Calculated properties

PET-OMat-S+D3(BJ) (machine-learned potential) run on WMoS4 [P-6m2], Cr substituting for W, 1 in 4 finished: substitutional energy = 0.54 eV